First-principles data

MgPbSe2 (C2/m), (100) surface, 4.0 Å film; DFT-PBEsol; valence band maximum below the vacuum level: 4.8 eV
MnHf4 (I4/m, tetragonal), Hf(Mn)^{0} center, simulation box of 25 atoms; DFT-r2SCAN; average outward displacement of the defect's nearest neighbors: 0.148 Å; maximum host-atom displacement: 0.329 Å
Al8PAs7 (R3, rhombohedral), V(Al)^{0} center (site 2 of 4), simulation box of 64 atoms; DFT-PBEsol; calculated largest gap near E_F: 0.344 eV; calculated HOMO-LUMO gap: 0.000 eV
Pb2InI5 (Fmmm, orthorhombic), V(I)^{0} center (14-fold site), simulation box of 32 atoms; DFT (LDA) (remark: doubtful); M_tot per cell: 0.020 μB; maximum site-projected spin moment: 0.007 μB
BiNiTe (Pmn21, orthorhombic); DFT-PBEsol; lowest optical-branch frequency at the BZ center (negative for an imaginary mode): 67.38 cm⁻¹
TiWNb2O8 (Cmmm, orthorhombic); PET-OMat-S (machine-learned potential); cell volume per atom: 12 A^3/atom
YTeBr (Pmmn), Lu substituting for Y, 1 in 8; rVV10; calculated largest gap near E_F: 1.188 eV; calculated HOMO-LUMO gap: 1.188 eV
In2Ir3ScZr (Pm, monoclinic); DFT-r2SCAN; cell volume per atom: 19 A^3/atom
CaNbPd6 (P4/mmm), Mg substituting for Ca, 1 in 4; rev-vdW-DF2 (remark: doubtful: it includes the strain energy of another functional's geometry); substitution energy E_sub: 0.3 eV
(11-20)-oriented BiY2Te surface (R-3m, rhombohedral), 6.6 Å thick film; r2SCAN+D3(BJ)-ATM+SOC (remark: doubtful: it includes the strain energy of another functional's geometry); specific surface energy: 1.0 J/m^2
Sr3Ga3Ge2TaO14 (P321, trigonal), V(Sr)^{0} center, 46-atom cell, chemical potentials of the pure elements; DFT-r2SCAN; formation energy E_f: 11.3 eV
AgAu2Pd5 (Pbam, orthorhombic), Li(Ag) center, 1 of 4 replaced; DFT-PBEsol; substitution energy E_sub: -1.0 eV
(100)-oriented AlTlPo2 surface (I4/mcm, tetragonal), 8.6 Å thick film; SCAN+rVV10 (remark: doubtful: it includes the strain energy of another functional's geometry); specific surface energy: 0.3 J/m^2
γ2-Al8Mn5 (R3m, rhombohedral), Ir(Al) center (next to 9 Al and 3 Mn), 1 of 16 replaced; r2SCAN+rVV10 (remark: doubtful); substitution energy E_sub: -2.8 eV
La2RhPtZn4 (Amm2), neutral La vacancy (13-fold site), 32-atom cell; r2SCAN+SOC; near-Fermi-level density of states (DOS, window half-width ≈ 0.4 eV): 0.463 states/eV per atom
(11-20)-oriented BiSr2I surface (R-3m, rhombohedral), 4.9 Å thick film; DFT-HSE06; specific surface energy: 0.4 J/m^2